Calculated properties

The neutral Se vacancy (VSe) (next to 1 Cd and 3 Zn) in Cd3Zn4Se7 (R3, rhombohedral) (28-atom cell) was studied in HSE06, where its average displacement of first-nearest-neighbor atoms away from the defect site equals -0.068 Å and its largest displacement of a host atom equals 0.956 Å.
Within r2SCAN, a neutral B vacancy in ScCuB (Cmcm) (30-atom cell) is found to have an average displacement of first-nearest-neighbor atoms away from the defect site of 0.206 Å and a largest displacement of a host atom of 0.207 Å.